Computed values

At the r2SCAN with semicore states level, a Ga atom (bonded to 4 O at 1.84 to 1.91 Å) in a-In–Ga–Zn–O with cation ratio In:Ga:Zn = 4:2:3 (undefected host, quenched structure no. 2) (remark: such values missed their lab check; a learned potential made the glass) shows a quadrupole coupling C_Q of ⁷¹Ga of 20.3 MHz. At the LAK on r2SCAN geometries level, a Ga atom (bonded to 4 O; 3.74 Å from the defect) at interstitial H (charge -1; as a hydroxyl; nearest metals Ga at 2.6 Å, In at 2.7 Å, In at 2.8 Å, In at 2.9 Å and Zn at 2.9 Å) in a-In–Ga–Zn–O with cation ratio In:Ga:Zn = 1:4:1 (remark: such values missed their lab check; a learned potential made the glass; metals trap two of the electrons, and in HSE06 such forms are almost never as stable as charge +1; includes a lasting rearrangement of the glass; the sign means little, as η is near 1) shows a quadrupole coupling C_Q of ⁷¹Ga of -14.7 MHz. According to r2SCAN, a Ga atom (bonded to 5 O; 3.53 Å from the defect) at an O vacancy holding two H (charge 0; as two H on metals; the missing O was bonded to 3 Zn; nearest metals Zn at 1.6 Å, Zn at 2.1 Å, Zn at 2.3 Å, Zn at 3.1 Å and In at 3.7 Å) in a-InGaZnO₄ model prepared by cooling at 270 K/ps (remark: such values missed their lab check; a learned potential made the glass) has a quadrupole coupling C_Q of ⁷¹Ga of 13.2 MHz and a field-gradient asymmetry η of 0.37. According to r2SCAN, a Ga atom (bonded to 4 O; 3.44 Å from the defect) at an O vacancy (charge +2; the missing O was bonded to 1 Ga and 2 Zn; nearest metals Zn at 2.5 Å, Zn at 2.5 Å, Ga at 2.9 Å, Ga at 3.1 Å and Ga at 3.4 Å) in amorphous Ga-Zn mixed oxide with a molar Ga-to-Zn ratio of 1:2 (remark: such values missed their lab check; a learned potential made the glass; includes a lasting rearrangement of the glass; the sign means little, as η is near 1) has a quadrupole coupling C_Q of ⁷¹Ga of 11.5 MHz and a field-gradient asymmetry η of 0.96. At the HSE06 on r2SCAN geometries level, a Ga atom (bonded to 4 O; to 5 O without the defect; 2.27 Å from the defect) at an O vacancy (charge +2; the missing O was bonded to 2 Ga and 1 Zn; nearest metals Zn at 2.2 Å, Ga at 2.3 Å, Ga at 2.3 Å, Ga at 3.0 Å and Ga at 3.2 Å) in amorphous In-Ga-Zn oxide (In:Ga:Zn = 1:2:1) (remark: such values missed their lab check; a learned potential made the glass) shows a quadrupole coupling C_Q of ⁷¹Ga of 22.1 MHz. At the HSE06 on r2SCAN geometries level, a Ga atom (neighbours O at 1.80, 1.86 and 1.89 Å; H at 1.62 Å; nearest metal Ga at 2.83 Å; 1.62 Å from the defect) at an O vacancy holding one H (charge -1; as H on metal; the missing O was bonded to 1 In and 2 Ga; nearest metals Ga at 1.9 Å, Ga at 2.0 Å, In at 2.2 Å, In at 3.1 Å and Ga at 3.2 Å) in amorphous In-Ga mixed oxide with a molar In-to-Ga ratio of 1:1 (remark: such values missed their lab check; a learned potential made the glass; it may ionize in a larger cell; metals trap two of the electrons, and in HSE06 such forms are almost never as stable as charge +1) shows a quadrupole coupling C_Q of ⁷¹Ga of -21.4 MHz and a field-gradient asymmetry η of 0.67. At the HSE06 on r2SCAN geometries level, a Ga atom (with a share of the trapped electrons; neighbours O at 1.86, 1.92 and 1.96 Å; nearest metal Zn at 2.57 Å; 1.54 Å from the defect) at an O vacancy (charge 0; the missing O was bonded to 1 Ga and 2 Zn; nearest metals Ga at 1.5 Å, Zn at 1.6 Å, Zn at 2.0 Å, Zn at 3.5 Å and Zn at 3.6 Å) in amorphous In-Ga-Zn oxide (In:Ga:Zn = 1:1:2) (remark: such values missed their lab check; a learned potential made the glass) shows a quadrupole coupling C_Q of ⁷¹Ga of -21.7 MHz and a field-gradient asymmetry η of 0.49. At the HSE06 on r2SCAN geometries level, a Ga atom (bonded to 5 O at 1.85 to 2.02 Å) in amorphous In-Ga-Zn oxide (In:Ga:Zn = 2:3:1) (defect-free, quenched sample 2) (remark: such values missed their lab check; a learned potential made the glass; the sign means little, as η is near 1) shows a quadrupole coupling C_Q of ⁷¹Ga of -18.2 MHz. At the HSE06 on r2SCAN geometries level, a Ga atom (bonded to 4 O; 3.59 Å from the defect) at interstitial H (charge -1; as H on metal; nearest metals In at 1.8 Å, Zn at 2.0 Å, In at 2.8 Å, Ga at 2.9 Å and Zn at 3.2 Å) in a-In–Ga–Zn–O with cation ratio In:Ga:Zn = 1:3:2 (remark: such values missed their lab check; a learned potential made the glass; usually not the lowest form at this charge) shows a quadrupole coupling C_Q of ⁷¹Ga of 9.9 MHz. According to LAK on r2SCAN geometries, a Ga atom (bonded to 5 O at 1.83 to 2.09 Å) in amorphous In-Ga mixed oxide with a molar In-to-Ga ratio of 2:1 (undefected host, quenched structure no. 1) (remark: such values missed their lab check; a learned potential made the glass) has a quadrupole coupling C_Q of ⁷¹Ga of -25.2 MHz. At the r2SCAN with semicore states level, a Ga atom (bonded to 4 O at 1.79 to 1.94 Å) in a-In–Ga–Zn–O with cation ratio In:Ga:Zn = 3:2:1 (undefected host, quenched structure no. 2) (remark: such values missed their lab check; a learned potential made the glass) shows a quadrupole coupling C_Q of ⁷¹Ga of 25.2 MHz. According to LAK on r2SCAN geometries, a Ga atom (bonded to 5 O; 4.00 Å from the defect) at interstitial H (charge +1; as a hydroxyl; nearest metals Zn at 2.4 Å, In at 2.4 Å, Zn at 2.6 Å, Ga at 2.7 Å and Zn at 2.9 Å) in a-In–Ga–Zn–O with cation ratio In:Ga:Zn = 2:2:1 (remark: such values missed their lab check; a learned potential made the glass) has a quadrupole coupling C_Q of ⁷¹Ga of 8.6 MHz. According to HSE06 on r2SCAN geometries, a Ga atom (bonded to 4 O; 3.52 Å from the defect) at an O vacancy holding one H (charge +1; as H on metal; the missing O was bonded to 3 Ga; nearest metals Ga at 1.8 Å, Ga at 2.2 Å, Ga at 2.4 Å, Ga at 3.3 Å and Ga at 3.5 Å) in amorphous Ga-Zn mixed oxide with a molar Ga-to-Zn ratio of 5:1 (remark: such values missed their lab check; a learned potential made the glass) has a quadrupole coupling C_Q of ⁷¹Ga of 12.2 MHz. At the LAK on r2SCAN geometries level, a Ga atom (bonded to 4 O; 3.81 Å from the defect) (the higher in coupling of 2 such) at interstitial H (charge -1; as H on metal; nearest metals Zn at 1.6 Å, Zn at 1.7 Å, Zn at 2.9 Å, Ga at 3.2 Å and In at 3.5 Å) in amorphous In-Ga-Zn oxide (In:Ga:Zn = 1:1:4) (remark: such values missed their lab check; a learned potential made the glass; usually not the lowest form at this charge; includes a lasting rearrangement of the glass) shows a quadrupole coupling C_Q of ⁷¹Ga of 12.6 MHz. According to r2SCAN, a Ga atom (bonded to 4 O at 1.80 to 1.86 Å) (the lower in coupling of 2 such) in amorphous Ga-Zn mixed oxide with a molar Ga-to-Zn ratio of 1:1 (undefected host, quenched structure no. 1) (remark: such values missed their lab check; a learned potential made the glass) has a quadrupole coupling C_Q of ⁷¹Ga of -18.0 MHz and a field-gradient asymmetry η of 0.33. According to LAK on r2SCAN geometries, a Ga atom (bonded to 5 O; 3.81 Å from the defect) at interstitial H (charge -1; as H on metal; nearest metals Ga at 1.6 Å, Ga at 2.3 Å, Ga at 2.6 Å, Ga at 2.7 Å and Ga at 3.1 Å) in Ga₂O₃ in the amorphous state (remark: such values missed their lab check; a learned potential made the glass; usually not the lowest form at this charge; includes a lasting rearrangement of the glass) has a quadrupole coupling C_Q of ⁷¹Ga of -18.5 MHz. At the HSE06 on r2SCAN geometries level, a Ga atom (bonded to 4 O at 1.81 to 1.94 Å) in a-In–Ga–Zn–O with cation ratio In:Ga:Zn = 3:1:2 (undefected host, quenched structure no. 6) (remark: such values missed their lab check; a learned potential made the glass) shows a quadrupole coupling C_Q of ⁷¹Ga of 18.0 MHz. According to LAK on r2SCAN geometries, a Ga atom (bonded to 4 O; 2.98 Å from the defect) at an O vacancy holding one H (charge +1; as H on metal; the missing O was bonded to 2 In and 1 Ga; nearest metals Ga at 1.9 Å, In at 2.2 Å, In at 2.4 Å, Ga at 3.0 Å and Ga at 3.4 Å) in amorphous In-Ga oxide (In:Ga = 1:2) (remark: such values missed their lab check; a learned potential made the glass; the sign means little, as η is near 1) has a quadrupole coupling C_Q of ⁷¹Ga of -13.6 MHz. According to r2SCAN, a Ga atom (bonded to 4 O; 3.76 Å from the defect) at an O vacancy (charge 0; the missing O was bonded to 3 In; nearest metals In at 1.8 Å, In at 2.2 Å, In at 2.3 Å, In at 2.8 Å and Ga at 3.8 Å) in amorphous In-Ga oxide (In:Ga = 3:1) (remark: such values missed their lab check; a learned potential made the glass) has a quadrupole coupling C_Q of ⁷¹Ga of 20.0 MHz and a field-gradient asymmetry η of 0.20. According to r2SCAN, a Ga atom (bonded to 4 O; 2.84 Å from the defect) at interstitial H (charge -1; as a hydroxyl; nearest metals In at 2.6 Å, In at 2.6 Å, Zn at 2.7 Å, In at 2.8 Å and In at 2.8 Å) in a-In–Ga–Zn–O with cation ratio In:Ga:Zn = 4:1:1 (remark: such values missed their lab check; a learned potential made the glass; metals trap two of the electrons, and in HSE06 such forms are almost never as stable as charge +1) has a quadrupole coupling C_Q of ⁷¹Ga of 10.5 MHz and a field-gradient asymmetry η of 0.41. At the HSE06 on r2SCAN geometries level, a Ga atom (bonded to 5 O; 3.96 Å from the defect) at an O vacancy (charge +2; the missing O was bonded to 3 In; nearest metals In at 1.9 Å, In at 2.2 Å, In at 2.6 Å, In at 3.5 Å and In at 3.7 Å) in a-In–Ga–Zn–O with cation ratio In:Ga:Zn = 10:1:1 (remark: such values missed their lab check; a learned potential made the glass; the structure isn't a minimum in HSE06; includes a lasting rearrangement of the glass) shows a quadrupole coupling C_Q of ⁷¹Ga of 12.0 MHz. According to LAK on r2SCAN geometries, a Ga atom (bonded to 4 O at 1.82 to 1.89 Å) in amorphous In-Ga-Zn oxide (In:Ga:Zn = 5:1:3) (defect-free, quenched sample 4) (remark: such values missed their lab check; a learned potential made the glass) has a quadrupole coupling C_Q of ⁷¹Ga of -16.2 MHz.